At the r2SCAN level, the (201) surface of Sc2MgSi2 (P4/mbm) shows a surface energy γ of 1.40 J m⁻².
At the r2SCAN+rVV10 level, the (0 0 1) facet of Ag₂RbAsS₄ (#23) shows a surface energy γ of 0.33 J m⁻².